First-principles data

formula	space group	method	calculated minimum direct energy gap [eV]
BeZnTe2	I-42d	r2SCAN+SOC	2.204